WC-type TaN (11-20), 8.8 Å film; WC; work function 4.11 eV; vs experiment: TaN (phase not stated): work function = 4.3 eV (film, approximate, gate metal)